Calculated properties

We ran HSE on a 2D sheet of YSb3Te6 (remark: doubtful) and found that its electron affinity is 4.32 eV. When a 2D sheet of BiSbSe3 is calculated with HSE06@PBE, the electron affinity is 4.73 eV. We ran GGA-PBEsol on a 2D sheet of GeSiCS (remark: doubtful) and found that its electron affinity is 3.29 eV. When a sheet of In3GaSe3S (+1.5% biaxial strain in its plane) is calculated with GGA-PBEsol, the electron affinity is 4.55 eV. When a 2D sheet of ordered In0.5Ga0.5S0.5Se0.5 (ε = +2% along the shortest lattice translation, zero transverse strain) is calculated with HSE03 (remark: doubtful), the electron affinity is 4.49 eV. When a 2D sheet of GeSb2SeTe3 is calculated with HSE (remark: doubtful), the electron affinity is 4.03 eV. When a 2D sheet of ordered MoS0.5Se1.5 (uniaxial strain of +2% in the sheet plane, transverse to the shortest primitive vector) is calculated with GGA-PBE (remark: doubtful), the electron affinity is 4.00 eV. When a 2D sheet of TlGaSSe is calculated with LDA (remark: doubtful), the electron affinity is 5.49 eV. We ran HSE on a 2D sheet of boron nitride (BN) (in-plane strain: +2.4%, biaxial) and found that its electron affinity is 0.98 eV. We ran GGA-PBE on a 2D sheet of W2TiS5Se (remark: doubtful) and found that its electron affinity is 5.68 eV. We ran GGA-PBE on a 2D sheet of SnSSe (remark: doubtful) and found that its electron affinity is 5.55 eV. When a 2D sheet of ZrSeTe is calculated with r²SCAN, the electron affinity is 4.87 eV. When a 2D sheet of Hf2ZrS2Se4 (uniaxial strain of +0.75% in the sheet plane, transverse to the shortest primitive vector) is calculated with r²SCAN+rVV10 (remark: doubtful), the electron affinity is 4.99 eV. We ran PBEsol+D3(BJ) on a 2D sheet of ordered In0.5Ga0.5S (in the InGaSe2 lattice) (remark: doubtful) and found that its electron affinity is 4.59 eV. When a 2D sheet of ordered W0.75Mo0.25S1.75Te0.25 (in-plane strain: +1.2%, biaxial) is calculated with PW91 (remark: doubtful), the electron affinity is 3.95 eV. When a 2D sheet of ordered W0.5Mo0.5O3 is calculated with r²SCAN (remark: doubtful), the electron affinity is 7.13 eV.